According to vdW-DF2, the (11-20) face of Mn₂SSe (P3m1) (6.0 Å film) (remark: not the ground state; doubtful: it includes the strain energy of another functional's geometry) has a surface formation energy of 0.63 J m⁻².
According to MACE-MPA-0 (machine-learned potential), the (110) surface of Cs2Ga2Br3Cl3 (Fmm2) (7.5 Å film) has a surface formation energy of 0.03 J m⁻².
At the PET-OMat-S (machine-learned potential) level, the (111) surface of NiSi2 (Fm-3m) (15.6 Å film) shows a surface formation energy of 1.10 J m⁻².
According to DFT-PBEsol, the (100) face of GeO₈Sn₂Zn₂ (C2/m) (15.6 Å film) has a surface formation energy of 0.29 J m⁻².
According to DFT (LDA), the (110) face of Pb₂SSe (P4mm) (18.4 Å film) (remark: doubtful: it includes the strain energy of another functional's geometry) has a surface formation energy of 0.40 J m⁻².
At the PET-OMat-S (machine-learned potential) level, the (11-20) surface of K4ZnP2 (R-3m) (13.9 Å film) shows a surface formation energy of 0.27 J m⁻².
At the PW91 level, the (001) face of pyrite-type zinc disulfide (12.0 Å film) shows a surface formation energy of 0.30 J m⁻².
At the DFT-PBE level, the (11-20) face of hcp rhenium (6.9 Å film) (remark: doubtful: it includes the strain energy of another functional's geometry) shows a surface formation energy of 3.36 J m⁻².
According to PBE+D3, the (0001) face of ilmenite zinc metastannate (4.7 Å film) (remark: doubtful: it includes the strain energy of another functional's geometry) has a surface formation energy of 0.96 J m⁻².
At the DFT (LDA) level, the (110) surface of WMo2 (I4/mmm) (11.1 Å film) (remark: doubtful: it includes the strain energy of another functional's geometry) shows a surface formation energy of 3.37 J m⁻².
According to PET-OMat-S (machine-learned potential), the (0001) face of quartz (silicon dioxide) (P3₂21) (7.3 Å film) has a surface formation energy of 2.24 J m⁻². When SiO2 (quartz, P3121) is measured, the mean surface energy is 0.78 J/m² (powder).
According to PET-OMat-S (machine-learned potential), the (010) surface of WPtNi (Imm2) (9.4 Å film) has a surface formation energy of 2.86 J m⁻².
At the DFT-PBEsol level, the (111) surface of fluorite-type CoSi2 (Fm-3m) (9.3 Å film) (remark: doubtful: it includes the strain energy of another functional's geometry) shows a surface formation energy of 1.77 J m⁻².
According to PET-MAD-S 1.6 (machine-learned potential), the (001) face of InN₂Sc (I4₁/amd) (6.8 Å film) has a surface formation energy of 1.15 J m⁻².
At the MACE-MPA-0 (machine-learned potential) level, the (10-10) face of cinnabar cadmium telluride (13.1 Å film) shows a surface formation energy of 0.33 J m⁻².
According to DFT-PBEsol, the (100) face of umangite (Cu₃Se₂) (12.5 Å film) has a surface formation energy of 1.15 J m⁻².